DFT results

Calculations on the carbon-vacancy pair (C_P–v_P) in zincblende indium monophosphide (charge +1, spin 1/2, about Cs symmetry, nucleus: P with 4 In at 2.53 to 2.58 Å, 2.53 Å from the atom with the most spin) with r2SCAN on HSE06 geometries (remark: this charge is never the stable one; the isotropic part lacks core polarization) yield an A_iso(³¹P) of 35.7 MHz and a ³¹P anisotropic hyperfine coupling constant b (A∥ = a + 2b) of 14.2 MHz. With PBEsol on HSE06 geometries, we obtain for the magnesium-vacancy pair (Mg_Ga–v_P) in cubic gallium monophosphide (charge -3, spin 1/2, about Cs symmetry, nucleus: P with 3 Ga at 2.33 to 2.34 Å and 1 Mg at 2.59 Å, 4.28 Å from the atom with the most spin, mean of 2 alike) (remark: the isotropic part lacks core polarization; in a test radical the isotropic part was over 25% off the all-electron value) an A_iso(³¹P) of 29.1 MHz and a ³¹P anisotropic hyperfine coupling constant b (A∥ = a + 2b) of 3.63 MHz. Calculations on Mg on Si's site next to P on C's site in 4H-SiC [P63mc] (4H polytype, charge +1, spin 1, on the quasi-cubic site of C and the quasi-cubic site of Si, about Cs symmetry, nucleus: P with 3 Si at 2.14 to 2.16 Å and 1 Mg at 2.36 Å, part of the defect, 3.19 Å from the atom with the most spin) with r2SCAN on HSE06 geometries (remark: the isotropic part lacks core polarization) yield an A_iso(³¹P) of 112 MHz and a ³¹P anisotropic hyperfine coupling constant b (A∥ = a + 2b) of 21.6 MHz.